First-principles data

Task: estimate the DFT (r2SCAN) result for monoclinic LuYO2(O2) [Cm, #8].
Answer: net magnetization 0.0 Bohr magnetons per atom

Task: estimate the r²SCAN+rVV10 result for cubic CaSn3 [Pm-3m, #221].
Answer: net magnetization 0.0 Bohr magnetons per atom

Task: estimate the DFT (r2SCAN) result for orthorhombic Pr6GeN4 [Cmcm, #63] (remark: 4f moments left out; the magnetic order is undecided).
Answer: net magnetization 0.1 Bohr magnetons per atom

Q: What does HSE06+D3 give for monoclinic DyWO4 [P2/c, #13] (remark: 4f moments left out)?
A: The net magnetization is 0.0 Bohr magnetons per atom.

Task: estimate the DFT (r2SCAN) result for pyrochlore gadolinium stannate.
Answer: net magnetization 0.0 Bohr magnetons per atom

Task: estimate the hybrid DFT (HSE06) result for monoclinic CuTi2O5 [C2/c, #15].
Answer: net magnetization 0.0 Bohr magnetons per atom

Q: What does DFT (r2SCAN) give for PuNi3-type GdFe3?
A: The net magnetization is 0.2 Bohr magnetons per atom.
As measured, it has a saturation moment per atom of 0.468 μB.

Q: What does DFT (r2SCAN) give for monoclinic AgPdO2 [P2/m, #10]?
A: The net magnetization is 0.0 Bohr magnetons per atom.

Q: What does r²SCAN+rVV10 give for nickel (Ni)?
A: The net magnetization is 0.7 Bohr magnetons per atom.
In the lab, it shows a saturation moment per atom of 0.616 μB (fcc, ground state, T = 0).

Q: What does r²SCAN+rVV10 give for Ag2S2O7 [P-1]?
A: The net magnetization is 0.0 Bohr magnetons per atom.

Task: estimate the r²SCAN+rVV10 result for cubic Ti3Cd3O [Fd-3m, #227].
Answer: net magnetization 0.0 Bohr magnetons per atom

Q: What does DFT (r2SCAN) give for orthorhombic YPd4 [Imma, #74]?
A: The net magnetization is 0.0 Bohr magnetons per atom.

Q: What does DFT (r2SCAN) give for monoclinic Fe5CoGe6 [P2/m, #10]?
A: The net magnetization is 0.0 Bohr magnetons per atom.

Task: estimate the DFT (r2SCAN) result for cubic Sc32MgSb31 [Im-3m, #229].
Answer: net magnetization 0.2 Bohr magnetons per atom

Task: estimate the r²SCANh result for orthorhombic CaPb7Zr4Ti4O24 [Fmm2, #42].
Answer: net magnetization 0.0 Bohr magnetons per atom

Task: estimate the DFT (r2SCAN) result for orthorhombic Mn3Fe [Pmmm, #47].
Answer: net magnetization 1.4 Bohr magnetons per atom